Simulation summary

Within r2SCAN-D4//ωB97X-D3(BJ), the reactant complex of the gas-phase protolysis TaH3Cp2 + HI → TaH2Cp2I + H2 (singlet) (remark: not checked against measurements) is found to have a relative enthalpy at 298 K (vs. separated reactants) of -34.5 kJ mol⁻¹.